HSEsol+SOC predicts that orthorhombic Sc4BiTe3 (Cmmm) has a theoretical energy gap of 0.00 eV.
TPSS gives Mg replacing Pb in pyrite-type lead(IV) oxide (12.5% Mg-doped) a M_tot per cell of 2.031 Bohr magnetons and a highest spin moment of any atom of 0.230 Bohr magnetons.
rVV10 gives orthorhombic LaBrI2 (Cmcm) an electron effective mass of 1.86 m_e.
r2SCAN+D3(BJ) gives a freestanding sheet of tetragonal SrBiSe2F (P4/nmm) (1-layer-thick film) an electron effective mass of 0.11 m_e.
r2SCAN meta-GGA predicts that Bi replacing Ti (site 2 of 5) in trigonal Ti5V3Al2N6 (P3m1) (5% Bi-doped) has a N(E) within ~0.4 eV of E_F of 0.513 states/eV per atom.
DFT (PBEsol) predicts that Ru replacing Rh (4-fold site) in tetragonal Sr2Rh3AgSb4 (P-4m2) (8.33% Ru-doped) has a N(E) within ~0.4 eV of E_F of 0.566 states/eV per atom.
r2SCAN+D3(BJ)-ATM gives the (10-10) facet of rhombohedral Sc4IrCu2Zn (R-3m) (5.3 Å thick film) a surface formation energy of 1.83 J/m2.
DFT (PBEsol) gives neutral Pd on the As site (site 2 of 3) in tetragonal Ca2MnPd3As4 (P-4m2) (30-atom supercell, referenced to the pure elements) a defect formation enthalpy ΔH_f of 0.48 eV.
HISS gives the (11-20) surface of Hf2Ta2CN3 (P-3m1) (7.7 Å film) (remark: doubtful: it includes the strain energy of another functional's geometry) a surface formation energy of 2.95 J/m2.
optB86b-vdW gives the (11-20) facet of hexagonal TiSe (titanium monoselenide) (P-6m2) (11.8 Å thick film) a workfunction of 3.97 eV.
HSE03 gives a neutral vacant Pd site in trigonal Pt3Pd2Zn4 (P-3m1) (36 atoms per supercell) a N(E) within ~0.4 eV of E_F of 0.248 states/eV per atom.
mTASK predicts that the (110) surface of Mg3BN3 (P4/mmm) (6.5 Å film) has a VBM depth below vacuum of 3.39 eV.